Simulation summary

With OFR2, we obtain for AgCu2Ga (space group P4/mmm, no. 123) (with the lattice vectors of AuCu2Ag) a calculated band gap of 0.00 eV.
With r²SCANh, we obtain for ordered Ca3Sn0.5Si0.5O (space group P4/mmm, no. 123) ((110) biaxial strain, ε∥ = +2.4%, ε⊥ = 0) a calculated band gap of 0.48 eV.
With B3LYP, we obtain for AuO (space group P21/c, no. 14) a calculated band gap of 1.33 eV.
Calculations on C22H19NOSe (space group P1) with PBEsol+D3 yield a calculated band gap of 2.02 eV.
Calculations on La2Mg2PSb2 (space group I4/mmm, no. 139) with r²SCAN-L yield a calculated band gap of 0.00 eV.
Calculations on MoReTe4 (space group P-6m2, no. 187) (under 4 GPa) with DFT (LDA) yield a calculated band gap of 0.00 eV.
Calculations on AuLuSi (space group P-6m2, no. 187) (+0.75% uniaxial deformation along [0001]) with DFT-HSE06 yield a calculated band gap of 0.00 eV.
Calculations on Pd2Au3In2 (space group C2/m) with DFT (LDA) yield a calculated band gap of 0.00 eV.
With HSE06+D3(BJ), we obtain for C2H8ClNOSi (space group P-1, no. 2) a calculated band gap of 6.76 eV.
With DFT-PBEsol, we obtain for Ga2In (space group I4/mmm, no. 139) (with the lattice vectors of InSn2) a calculated band gap of 0.00 eV.
With DFT-PBEsol, we obtain for BeHgSe4Zn2 (space group R3m, no. 160) a calculated band gap of 0.35 eV.
Calculations on scheelite-type zirconium germanate ((001) biaxial strain, ε∥ = -1.5%, ε⊥ = 0) with DFT-HSE06 yield a calculated band gap of 6.05 eV.
Calculations on Cd2CoC10N4O8H14Cl4 (space group P-1, no. 2) with DFT-PBEsol yield a calculated band gap of 0.60 eV.
With WC, we obtain for BiO6Pb2Sc (space group Fm-3m, no. 225) (with the lattice vectors of Ba2ScBiO6) a calculated band gap of 1.84 eV.
Calculations on FMnN (space group Pmn21, no. 31) (under 4 GPa) with DFT-HSE06 yield a calculated band gap of 1.28 eV.
Calculations on GaInS2Se (space group Cm, no. 8) with MS2 yield a calculated band gap of 0.81 eV.